Calculated properties

Formula, Space group, Method, Remark, Ratio of the lattice thermal conductivity in r2SCAN at 300 K in the best direction to that in the worst, Lattice thermal conductivity in r2SCAN at 300 K in the worst direction [W/(m K)], Mean lattice thermal conductivity at 300 K by the Boltzmann equation in r2SCAN [W/(m K)]
La₄AgTe₃, "P2/c, monoclinic", Boltzmann equation in r2SCAN, "without scattering by electrons; metallic, and in good metals electrons carry most of the heat; the lattice part leaves out scattering by electrons, so may be too high", 1.12, 7.53, 7.84
BaRuO4, I41/a, Boltzmann equation in r2SCAN, without scattering by spins, 1.19, 1.29, 1.45
Rb3MnO3, P21/c, Boltzmann equation in r2SCAN, without scattering by spins, 1.57, 0.84, 1.03
Y₂IrO₆, "P2₁/c, monoclinic", Boltzmann equation in r2SCAN, without scattering by spins, 2.08, 2.34, 3.75
SrFeO4, I41/a, Boltzmann equation in r2SCAN, without scattering by spins, 1.59, 1.42, 1.98
tapiolite FeTa₂O₆, -, Boltzmann equation in r2SCAN, without scattering by spins, 1.14, 5.25, 5.73
Ba6In2O, P21/c, Boltzmann equation in r2SCAN, "without scattering by electrons or spins; metallic, and in good metals electrons carry most of the heat; the lattice part leaves out scattering by electrons, so may be too high", 1.11, 0.33, 0.35
Zr9Mo4O3, P63/mmc, Boltzmann equation in r2SCAN, "without scattering by electrons; metallic, and in good metals electrons carry most of the heat; the lattice part leaves out scattering by electrons, so may be too high", 1.36, 8.84, 9.90
CuVF₆, "P1̄, triclinic", Boltzmann equation in r2SCAN, without scattering by spins, 2.99, 2.05, 4.09
YMoN₂, "Pnma, orthorhombic", Boltzmann equation in r2SCAN, "without scattering by electrons; metallic, and in good metals electrons carry most of the heat; the lattice part leaves out scattering by electrons, so may be too high", 1.76, 18.67, 24.25
Cs₁₀Mo₆N₁₅, "R3̄c, rhombohedral", Boltzmann equation in r2SCAN, "without scattering by electrons; metallic, and in good metals electrons carry most of the heat; the lattice part leaves out scattering by electrons, so may be too high", 2.25, 0.57, 0.80
Y₅CuTe₄, "I4/m, tetragonal", Boltzmann equation in r2SCAN, "without scattering by electrons; metallic, and in good metals electrons carry most of the heat; the lattice part leaves out scattering by electrons, so may be too high", 1.75, 5.35, 6.68